When a (100)-oriented surface of Rh4Zn3Sb (I4/mmm, no. 139) (6.5 Å thick layer) is calculated with r²SCAN, the surface energy is 1.6 J/m2. When a neutral Mn-site vacancy in BaMg2MnSe4 (P21/m, no. 11) (32-atom cell, chemical potentials of the pure elements) is calculated with HSE06 (remark: doubtful: it includes the strain energy of another functional's geometry), the formation energy is 3.4 eV. When a (11-20)-oriented surface of LiBa2AgP2 (P-6m2, no. 187) (8.9 Å thick layer) is calculated with HSE06, the ionization potential is 3.4 eV. When a 2D sheet of PtTeSe4 (C2/m, no. 12) (layer count 1) is calculated with LDA, the electron affinity is 4.9 eV.